Computed values

formula, space group, case, functional, remark, result
LaFeSi, P4/nmm, +3% biaxial strain in the (100) plane, PBEsol, -, density of electronic states g(E) within roughly 0.2 eV on either side of the Fermi level 0.930 states/eV per atom; elastic strain energy 13.16 meV/atom; average in-plane stress (tensile positive) 3.413 GPa
tetragonal Ti₂MnRh₂AuGa₂, P4̄m2, keeping the Ti₂MnRh₂CuGa₂ lattice, HSE12+SOC, -, density of electronic states g(E) within roughly 0.2 eV on either side of the Fermi level 0.219 states/eV per atom
orthorhombic TiMo₂TaSi₄, Pmm2, "(100)-plane biaxial strain: +2.4%, cell clamped out of plane", LAK, doubtful, density of electronic states g(E) within roughly 0.2 eV on either side of the Fermi level 0.396 states/eV per atom
tetragonal Ti₂MnIr₂PdAl₂, P4̄m2, (001) in-plane biaxial strain of +2.4%, r2SCAN, -, density of electronic states g(E) within roughly 0.2 eV on either side of the Fermi level 0.323 states/eV per atom; average in-plane stress (tensile positive) 6.263 GPa
tetragonal RhAu₈, I4/mmm, uniaxial [001] strain of -1.5%, PBEsol, -, density of electronic states g(E) within roughly 0.2 eV on either side of the Fermi level 0.531 states/eV per atom; elastic strain energy 0.344 meV/atom; uniaxial tensile stress (negative in compression) -0.469 GPa
monoclinic Co₄Ag₃Al, Cm, -, TM, -, density of electronic states g(E) within roughly 0.2 eV on either side of the Fermi level 0.755 states/eV per atom; spin polarisation in the vicinity of the Fermi level -57.29 %; largest local magnetic moment (spin contribution) 1.759 μB
hexagonal YAgSi, P6₃/mmc, -, HSE06, -, density of electronic states g(E) within roughly 0.2 eV on either side of the Fermi level 0.211 states/eV per atom; G_H 53.10 GPa; Hill-averaged Young's modulus 133.1 GPa; elastic stiffness constant C11 187.2 GPa; elastic stiffness constant C12 73.36 GPa; elastic stiffness constant C13 52.09 GPa
cubic GaSnBi₂, Fm3̄m, -, HSE12s+SOC, -, density of electronic states g(E) within roughly 0.2 eV on either side of the Fermi level 0.459 states/eV per atom
monoclinic In₂Ga₂STe₅, Cm, "(100)-plane biaxial strain: +4.5%, cell clamped out of plane", LDA, -, density of electronic states g(E) within roughly 0.2 eV on either side of the Fermi level 0.124 states/eV per atom
LaOs2Ga2C, P4/mmm, -, LDA, -, density of electronic states g(E) within roughly 0.2 eV on either side of the Fermi level 0.506 states/eV per atom; G_H 117.5 GPa; Hill-averaged Young's modulus 293.5 GPa; elastic stiffness constant C11 420.5 GPa; elastic stiffness constant C12 153.7 GPa; elastic stiffness constant C13 87.99 GPa
tetragonal MnFeHfGa₂, I4̄m2, keeping the MnFeHfSi₂ lattice, LDA, -, density of electronic states g(E) within roughly 0.2 eV on either side of the Fermi level 0.643 states/eV per atom; spin polarisation in the vicinity of the Fermi level -19.54 %; largest local magnetic moment (spin contribution) 1.924 μB; magnetocrystalline anisotropy K per atom (K > 0 for an easy axis) 0.232 meV/atom; magnetocrystalline anisotropy energy density (positive for an easy axis) 2.813 MJ/m³; local orbital moment on the most magnetic species 0.016 μB
monoclinic TaPtSe₃Te, Cm, (100) in-plane biaxial strain of +2%, rev-vdW-DF2, -, density of electronic states g(E) within roughly 0.2 eV on either side of the Fermi level 0.571 states/eV per atom; elastic strain energy 6.708 meV/atom; average in-plane stress (tensile positive) 2.257 GPa
cubic MgIrRhAl, F4̄3m, "(001)-plane biaxial strain: +3%, cell clamped out of plane", LDA, -, density of electronic states g(E) within roughly 0.2 eV on either side of the Fermi level 0.282 states/eV per atom; mean Fermi speed 8.841 10⁵ m/s; elastic strain energy 32.64 meV/atom; average in-plane stress (tensile positive) 12.04 GPa
cubic FeIrPtGa, F4̄3m, -, PBEsol, -, density of electronic states g(E) within roughly 0.2 eV on either side of the Fermi level 1.060 states/eV per atom; mean Fermi speed 2.216 10⁵ m/s; spin polarisation in the vicinity of the Fermi level -68.82 %; largest local magnetic moment (spin contribution) 3.030 μB
trigonal TaWMo₂C₄, P3m1, -, r2SCAN, -, density of electronic states g(E) within roughly 0.2 eV on either side of the Fermi level 0.327 states/eV per atom
SnCd3SeTe3, Amm2, -, PBEsol+D3, -, density of electronic states g(E) within roughly 0.2 eV on either side of the Fermi level 0.137 states/eV per atom
Sc3S2, R-3m, -4.5% biaxial strain in the (10-10) plane, r2SCAN, "doubtful: the average over energy may be far from the value at the Fermi level itself, and can even change the other way", density of electronic states g(E) within roughly 0.2 eV on either side of the Fermi level 0.832 states/eV per atom
monoclinic SnZrSe₃Te, Pm, -, HSE06, -, density of electronic states g(E) within roughly 0.2 eV on either side of the Fermi level 0.128 states/eV per atom
Fe5PtCoNi3, P4mm, "+1.6% biaxial strain in the (001) plane, other dimensions held", MGGAC, -, density of electronic states g(E) within roughly 0.2 eV on either side of the Fermi level 0.655 states/eV per atom; spin polarisation in the vicinity of the Fermi level -61.52 %; largest local magnetic moment (spin contribution) 3.109 μB
UCr2, Fd-3m, -, LDA, -, density of electronic states g(E) within roughly 0.2 eV on either side of the Fermi level 1.595 states/eV per atom
tetragonal Mg₂LaInSi, I4mm, -, optB86b-vdW, -, density of electronic states g(E) within roughly 0.2 eV on either side of the Fermi level 0.597 states/eV per atom
cubic ReNiSn, F4̄3m, -, LDA, -, density of electronic states g(E) within roughly 0.2 eV on either side of the Fermi level 1.859 states/eV per atom; mean Fermi speed 1.345 10⁵ m/s; spin polarisation in the vicinity of the Fermi level -37.80 %; largest local magnetic moment (spin contribution) 0.746 μB
tetragonal YbPd₂Pt, P4/mmm, -, r2SCAN+D3(BJ)-ATM, "doubtful: the average over energy may be far from the value at the Fermi level itself, and can even change the other way", density of electronic states g(E) within roughly 0.2 eV on either side of the Fermi level 4.412 states/eV per atom
orthorhombic Ca₂LaPt₂PdSn₃, Amm2, -, LDA, -, density of electronic states g(E) within roughly 0.2 eV on either side of the Fermi level 0.513 states/eV per atom